DFT results

Ga2Te3 (Cc) | HSE06 hybrid DFT | ρ: 5.405 g/cc | ⟨dNN⟩: 2.604 angstrom | lattice parameter a: 7.292 angstrom | unit-cell edge length b: 12.80 angstrom | cell length c: 7.258 angstrom | ∠(a, c) of the conventional cell: 108.7 degrees; vs experiment: Ga2Te3 (sphalerite, F-43m): density = 5.75 g/cm³
orthorhombic MgAgBa2 (Amm2, orthorhombic) | DFT (PBEsol) | ρ: 4.455 g/cc | ⟨dNN⟩: 3.192 angstrom | lattice parameter a: 4.894 angstrom | unit-cell edge length b: 4.896 angstrom | cell length c: 12.66 angstrom | mean bond length between the Ba site and its 7 nearest neighbours: 3.622 angstrom
rhombohedral ZnGeN2 (R-3m, rhombohedral) | r2SCAN meta-GGA | ρ: 7.236 g/cc | ⟨dNN⟩: 2.078 angstrom | lattice parameter a: 2.957 angstrom | cell length c: 15.09 angstrom | mean bond length between the Ge site and its 6 nearest neighbours: 2.031 angstrom
ZrSn2S2Se4 (P3m1) | r²SCAN+rVV10 | ρ: 5.246 g/cc | ⟨dNN⟩: 2.660 angstrom | lattice parameter a: 3.760 angstrom | cell length c: 18.32 angstrom | mean bond length between the Zr site and its 6 nearest neighbours: 2.686 angstrom
orthorhombic Ti3P4 (Pnma, orthorhombic) | r2SCAN meta-GGA | ρ: 3.903 g/cc | ⟨dNN⟩: 2.380 angstrom | lattice parameter a: 11.15 angstrom | unit-cell edge length b: 3.533 angstrom | cell length c: 11.56 angstrom | mean radius of the first coordination shell around the phosphorus site: 2.458 angstrom
Nb2S3Se (Pm) | r²SCAN+D3(BJ) | ρ: 4.964 g/cc | ⟨dNN⟩: 2.485 angstrom | lattice parameter a: 5.835 angstrom | unit-cell edge length b: 3.366 angstrom | cell length c: 6.443 angstrom | ∠(a, c) of the conventional cell: 107.4 degrees
rhombohedral B2AsSb (R3m, rhombohedral) | r2SCAN meta-GGA | ρ: 5.700 g/cc | ⟨dNN⟩: 2.130 angstrom | lattice parameter a: 3.556 angstrom | cell length c: 34.84 angstrom | mean bond length between the As site and its 4 nearest neighbours: 2.135 angstrom
Mg3Hf2TiIr3Al3 (Imm2) | r2SCAN meta-GGA | ρ: 9.894 g/cc | ⟨dNN⟩: 2.697 angstrom | lattice parameter a: 4.477 angstrom | unit-cell edge length b: 13.42 angstrom | cell length c: 6.341 angstrom | Ti–neighbour distance averaged over the 8 closest atoms: 2.681 angstrom
orthorhombic Mg4CdSTe4 (Imm2, orthorhombic) | HSE06 hybrid DFT | ρ: 3.942 g/cc | ⟨dNN⟩: 2.670 angstrom | lattice parameter a: 4.481 angstrom | unit-cell edge length b: 22.46 angstrom | cell length c: 6.296 angstrom | Mg–neighbour distance averaged over the 4 closest atoms: 2.746 angstrom
monoclinic Sr5SeS3Te (Cm, monoclinic) | r2SCAN meta-GGA | ρ: 4.064 g/cc | ⟨dNN⟩: 3.015 angstrom | lattice parameter a: 13.89 angstrom | unit-cell edge length b: 6.260 angstrom | cell length c: 9.833 angstrom | ∠(a, c) of the conventional cell: 134.9 degrees
Mg2Al3GaO8 (R-3m) | HSE06 hybrid DFT | ρ: 4.024 g/cc | ⟨dNN⟩: 1.926 angstrom | lattice parameter a: 5.737 angstrom | cell length c: 14.21 angstrom | Al–neighbour distance averaged over the 6 closest atoms: 1.921 angstrom | Ga–neighbour distance averaged over the 6 closest atoms: 1.978 angstrom
rhombohedral PbPdF6 (R-3, rhombohedral), -2% biaxial strain in the (0001) plane | r2SCAN meta-GGA | ρ: 5.886 g/cc | ⟨dNN⟩: 1.985 angstrom | minimum first-shell coordination distance d_min of Pb: 2.459 angstrom | longest Pb bond length in the first coordination shell: 2.459 angstrom
InAlPb2 (P4/mmm) | r2SCAN meta-GGA | ρ: 8.523 g/cc | ⟨dNN⟩: 3.227 angstrom | lattice parameter a: 3.536 angstrom | cell length c: 8.667 angstrom | mean bond length between the Pb site and its 13 nearest neighbours: 3.420 angstrom
Zn3Ru (P63/mmc) | DFT (PBEsol) | ρ: 9.323 g/cc | ⟨dNN⟩: 2.621 angstrom | lattice parameter a: 5.322 angstrom | cell length c: 4.317 angstrom | mean bond length between the Zn site and its 12 nearest neighbours: 2.658 angstrom
tetragonal Cd2GeSiAs4 (I-4, tetragonal) | r2SCAN meta-GGA | ρ: 5.276 g/cc | ⟨dNN⟩: 2.446 angstrom | lattice parameter a: 5.950 angstrom | cell length c: 11.12 angstrom | As–neighbour distance averaged over the 4 closest atoms: 2.527 angstrom
trigonal Au2CaBaP2 (P-3m1, trigonal) | r2SCAN meta-GGA | ρ: 7.577 g/cc | ⟨dNN⟩: 2.761 angstrom | lattice parameter a: 4.345 angstrom | cell length c: 8.490 angstrom | mean bond length between the Au site and its 3 nearest neighbours: 2.510 angstrom
cubic HfSi (F-43m, cubic) | r2SCAN meta-GGA | ρ: 6.200 g/cc | ⟨dNN⟩: 2.619 angstrom | lattice parameter a: 6.049 angstrom | shortest Hf–X distance (X any atom): 2.619 angstrom; vs experiment: HfSi (Pnma): density = 10.28 g/cm³ (X-ray)
cubic SnZrRa2O6 (Fm-3m, cubic), +2% biaxial strain in the (001) plane | r2SCAN meta-GGA | ρ: 8.212 g/cc | ⟨dNN⟩: 2.283 angstrom | minimum first-shell coordination distance d_min of Ra: 2.988 angstrom | longest Ra bond length in the first coordination shell: 3.036 angstrom | (001) out-of-plane strain: -1.273 %
hexagonal Cu4PtCa (P-6m2, hexagonal) | r2SCAN meta-GGA | ρ: 8.816 g/cc | ⟨dNN⟩: 2.572 angstrom | lattice parameter a: 5.071 angstrom | cell length c: 4.139 angstrom | mean bond length between the Ca site and its 18 nearest neighbours: 3.158 angstrom
tetragonal HgAg2GeTe4 (I-42m, tetragonal) | r2SCAN meta-GGA | ρ: 6.424 g/cc | ⟨dNN⟩: 2.694 angstrom | lattice parameter a: 6.377 angstrom | cell length c: 12.71 angstrom | mean bond length between the Ge site and its 4 nearest neighbours: 2.628 angstrom
monoclinic Ag2Ge4Sb5As (Cm, monoclinic) | r2SCAN meta-GGA | ρ: 5.705 g/cc | ⟨dNN⟩: 2.581 angstrom | lattice parameter a: 7.604 angstrom | unit-cell edge length b: 12.86 angstrom | cell length c: 7.594 angstrom | ∠(a, c) of the conventional cell: 111.1 degrees
Li2GeF6 (P-31m) | r2SCAN meta-GGA | ρ: 3.876 g/cc | ⟨dNN⟩: 1.855 angstrom | lattice parameter a: 4.776 angstrom | cell length c: 4.348 angstrom | mean bond length between the Ge site and its 6 nearest neighbours: 1.814 angstrom
Rh3Pt6Zn2Cd (C2/m) | r2SCAN meta-GGA | ρ: 16.14 g/cc | ⟨dNN⟩: 2.713 angstrom | lattice parameter a: 7.836 angstrom | unit-cell edge length b: 7.702 angstrom | cell length c: 6.199 angstrom | ∠(a, c) of the conventional cell: 108.7 degrees
tetragonal Au5PdNb2Mg4 (I4/mmm, tetragonal) | r2SCAN meta-GGA | ρ: 11.12 g/cc | ⟨dNN⟩: 2.823 angstrom | lattice parameter a: 4.263 angstrom | cell length c: 22.58 angstrom | Pd–neighbour distance averaged over the 12 closest atoms: 2.864 angstrom | Au–neighbour distance averaged over the 12 closest atoms: 2.908 angstrom
trigonal Ga2VTi3N2 (P3m1, trigonal) | r2SCAN meta-GGA | ρ: 5.995 g/cc | ⟨dNN⟩: 2.222 angstrom | lattice parameter a: 2.970 angstrom | cell length c: 13.13 angstrom | mean bond length between the V site and its 3 nearest neighbours: 2.025 angstrom
triclinic ZnCdMgSe2S (P1, triclinic) | r2SCAN meta-GGA | ρ: 4.401 g/cc | ⟨dNN⟩: 2.435 angstrom | lattice parameter a: 7.119 angstrom | unit-cell edge length b: 7.124 angstrom | cell length c: 7.142 angstrom | Se–neighbour distance averaged over the 4 closest atoms: 2.554 angstrom
LuCuCd (P63/mmc) | r2SCAN meta-GGA | ρ: 9.782 g/cc | ⟨dNN⟩: 2.791 angstrom | lattice parameter a: 4.560 angstrom | cell length c: 6.616 angstrom | mean bond length between the Cd site and its 10 nearest neighbours: 2.986 angstrom
trigonal Zr4CN3 (P-3m1, trigonal) | r2SCAN meta-GGA | ρ: 7.058 g/cc | ⟨dNN⟩: 2.293 angstrom | lattice parameter a: 3.210 angstrom | cell length c: 11.04 angstrom | mean bond length between the Zr site and its 6 nearest neighbours: 2.311 angstrom
tetragonal TaCuGe (I4/mmm, tetragonal) | r2SCAN meta-GGA | ρ: 12.03 g/cc | ⟨dNN⟩: 2.513 angstrom | lattice parameter a: 3.611 angstrom | cell length c: 13.43 angstrom | mean bond length between the Ta site and its 9 nearest neighbours: 2.817 angstrom
trigonal GaIn5As6 (P31m, trigonal) | r2SCAN meta-GGA | ρ: 5.512 g/cc | ⟨dNN⟩: 2.564 angstrom | lattice parameter a: 7.372 angstrom | cell length c: 6.998 angstrom | In–neighbour distance averaged over the 4 closest atoms: 2.642 angstrom | Ga–neighbour distance averaged over the 4 closest atoms: 2.473 angstrom
monoclinic SrP4 (P2_1/c, monoclinic) | HSE06 hybrid DFT | ρ: 2.774 g/cc | ⟨dNN⟩: 2.331 angstrom | lattice parameter a: 6.076 angstrom | unit-cell edge length b: 5.317 angstrom | cell length c: 7.897 angstrom | ∠(a, c) of the conventional cell: 96.97 degrees
AlHf2N MAX phase | r2SCAN meta-GGA | ρ: 10.57 g/cc | ⟨dNN⟩: 2.412 angstrom | lattice parameter a: 3.180 angstrom | cell length c: 14.28 angstrom | mean bond length between the Hf site and its 3 nearest neighbours: 2.238 angstrom